Compound & Space group & Case & Functional & Remark & Result \\
\hline
Mg3Cd2Zn2O7 & Cm & Cu substituting for Mg (site 3 of 3), 1 in 9 & GW (G₀W₀@r2SCAN) & - & computed max. energy gap near E$_F$ 1.800 eV; computed energy gap between occupied and unoccupied states 1.800 eV \\
PtSe$_2$ & - & ultrathin sheet & DFT (LDA) & - & computed max. energy gap near E$_F$ 1.407 eV; computed energy gap between occupied and unoccupied states 1.407 eV \\
RuCoNi$_2$(11$\bar{2}$0) surface & P$\bar{6}$m2 & 6.4 Å film & DFT-HSE06 & doubtful: the run may have ended in a false, metastable or unconverged electronic or spin state & magnetic moment 1.08 μ_B/atom \\
ScBiFe$_2$O$_6$ & Amm2 & neutral missing oxygen atom (VO) (next to 1 Fe), 30-atom cell & DFT-HSE06 & not the ground state & computed max. energy gap near E$_F$ 1.595 eV; computed energy gap between occupied and unoccupied states 1.595 eV; net spin magnetic moment per cell 28 μB; largest local spin magnetic moment μ$_{spin}$ 3.955 μB \\
CaAg$_8$Zn$_4$ & C2/m & - & DFT-r2SCAN & - & unit-cell parameter a 10.67 Å; b-axis lattice constant 9.319 Å; lattice parameter c 5.203 Å \\
YbPtGe & Pnma & (010) surface, 8.7 Å film & DFT-HSE06 & doubtful & density of states N(E) averaged over approximately E$_F$ ± 0.2 eV 0.339 states/eV per atom \\
TiSiO4 & F-43m & - & LDA+U & - & computed max. energy gap near E$_F$ 4.227 eV; computed energy gap between occupied and unoccupied states 4.227 eV \\
Ni2CuAl & I4/mmm & (100) surface, 7.4 Å film & DFT-r2SCAN & - & E$_{surf}$ 2.26 J m⁻² \\
Zn2Cr3O8 & C2/m & - & DFT-r2SCAN & - & cell volume per atom 10.5 A^3/atom \\
Mg2YBiO6 & R3 & Sb substituting for Bi, 1 in 4 & r2SCAN+rVV10 & doubtful: it includes the strain energy of another functional's geometry & substitution energy E$_{sub}$ -2.44 eV \\
RbCuF3 & - & (100) film, about 12 Å thick & DFT-r2SCAN & - & density of states N(E) averaged over approximately E$_F$ ± 0.2 eV 0.253 states/eV per atom \\
LaBi$_3$(100) surface & I4/mmm & 4.7 Å film & DFT-HSE06 & - & vacuum work function 3.73 eV \\
Ni$_2$SeTe$_2$(001) surface & P$\bar{1}$ & 9.9 Å film & HSEsol & - & computed energy band gap 0.00 eV \\
Ti5Ru8Al3 & P2/m & - & r2SCAN-L & - & density of states N(E) averaged over approximately E$_F$ ± 0.4 eV 0.441 states/eV per atom \\
NbRu$_5$Al$_4$(110) surface & P4/mmm & 6.4 Å film & DFT-HSE06 & - & computed energy band gap 0.00 eV \\
Sr5N2Se2 & C2/m & - & DFT (LDA) & - & hole effective mass (harmonic mean over directions) 1.190 m_0 \\
Li$_4$Al$_2$GaBSe$_8$ & C2 & - & M08-SO & - & computed energy band gap 5.15 eV \\
USeO$_5$ & P2$_1$/m & ultrathin sheet, 1 layer & r2SCAN+D3(BJ)-ATM & - & hole effective mass (harmonic mean over directions) 2.467 m_0 \\
HfCoSi & P4/nmm & neutral silicon-on-cobalt antisite defect (SiCo), 24-atom cell & TM & - & density of states N(E) averaged over approximately E$_F$ ± 0.4 eV 0.554 states/eV per atom \\
MnPt$_3$Sb$_8$(0001) surface & R$\bar{3}$ & 3.7 Å film & DFT-r2SCAN & not the ground state; doubtful: it includes the strain energy of another functional's geometry & E$_{surf}$ 0.58 J m⁻² \\
RbInW$_2$O$_8$ & P$\bar{3}$m1 & tantalum at the tungsten position (TaW), 1 in 6 & DFT-r2SCAN & - & net spin magnetic moment per cell 1 μB; largest local spin magnetic moment μ$_{spin}$ 0.540 μB \\
TiCrAl$_6$ & P4/mmm & neutral missing aluminum atom (VAl) (next to 8 Al and 4 Ti), 32-atom cell & HISS & - & density of states N(E) averaged over approximately E$_F$ ± 0.4 eV 0.270 states/eV per atom; spin polarization around the Fermi energy -37.71 %; net spin magnetic moment per cell 14.51 μB; largest local spin magnetic moment μ$_{spin}$ 3.492 μB \\
Rh$_2$Al$_5$ & P6$_3$/mmc & gallium at the aluminum position (GaAl) (next to 6 Al and 6 Rh), 1 in 20 & DFT-r2SCAN & - & substitution energy E$_{sub}$ 0.64 eV \\
YAgSn & - & thin (10$\bar{1}$0)-oriented layer, about 8 Å thick, with Cd for the outermost Ag & SOGGA & - & vacuum work function 4.49 eV \\
MgNi$_2$Al & Fm$\bar{3}$m & neutral nickel-on-aluminum antisite defect (NiAl), 32-atom cell & DFT-PBEsol & - & density of states N(E) averaged over approximately E$_F$ ± 0.4 eV 0.603 states/eV per atom \\
rhombohedral BiFeO$_3$ & R3c & sodium at the iron position (NaFe), 1 in 8 & DFT-PBEsol & - & net spin magnetic moment per cell 3 μB; largest local spin magnetic moment μ$_{spin}$ 3.536 μB \\
gamma-MoC & - & calcium at the molybdenum position (CaMo), 1 in 18 & rVV10 & - & density of states N(E) averaged over approximately E$_F$ ± 0.4 eV 0.382 states/eV per atom \\
ordered In$_{0.6}$Ga$_{0.4}$Sb & Cm & aluminum at the gallium position (AlGa), 1 in 6 & OFR2 & - & computed energy gap between occupied and unoccupied states 0.033 eV \\
VAgAl$_2$(110) surface & P4/mmm & 9.7 Å film & HSE12s & - & density of states N(E) averaged over approximately E$_F$ ± 0.2 eV 0.310 states/eV per atom \\
Ru$_3$Rh$_2$CoAl$_6$(001) surface & Immm & 18.8 Å film & DFT-HSE06 & doubtful: it includes the strain energy of another functional's geometry & E$_{surf}$ 2.43 J m⁻² \\
ordered CaIn$_{0.5}$Ga$_{1.5}$Al$_2$ & P$\bar{4}$m2 & neutral aluminum-on-gallium antisite defect (AlGa) (4-fold site), 40-atom cell, from the pure elements & DFT-r2SCAN & - & energy of formation 0.19 eV \\
ordered In$_{0.5}$Ga$_{0.5}$Se & P3m1 & neutral missing gallium atom (VGa) (site 2 of 2), 32-atom cell & rev-vdW-DF2 & doubtful: the moment doesn't fit the electron count, so bands are partly filled on this k-mesh & net spin magnetic moment per cell 0.552 μB; largest local spin magnetic moment μ$_{spin}$ 0.044 μB \\